Computed values

Within ωB97M-V//r2SCAN+rVV10, the reaction O-Mo(NtBu)2(NMe2)* → O-Mo(NtBu)(NMe2)(NH)* + Me2C=CH2 (alkene elimination; following O-H* + Mo(NtBu)2(NMe2)2 → O-Mo(NtBu)2(NMe2)* + HNMe2; the grafted Mo is bonded to one O of the surface) on α-cristobalite SiO2(101) surface with a single-silanol density of 4.9 nm⁻² (1.63 nm² supercell) (remark: not checked against measurements; a lower path may exist) is found to have an activation barrier (from an intermediate) of 2.39 eV, a reverse barrier (from an intermediate) of 0.91 eV and an overall barrier (largest rise from any state to a later one, desorption included) of 2.39 eV.

Within HSE06 ΔSCF on r2SCAN geometries, an O atom (neighbours Ga at 1.85 Å (which has 4 O), Ga at 1.93 Å (5 O), Zn at 2.12 Å (4 O), In at 2.25 Å (6 O); 3.6 Å from the defect) at an O vacancy (charge 0; the missing O was bonded to 2 In and 1 Ga; nearest metals In at 1.7 Å, In at 1.8 Å, Ga at 2.2 Å, Ga at 2.9 Å and In at 3.4 Å) in a-InGaZnO4 at a low density of 5.24 g/cm³ (remark: not checked against measurements; a learned potential made the glass) is found to have a core-level O 1s binding-energy shift (relative to its element's mean in the defect-free film) of -0.04 eV.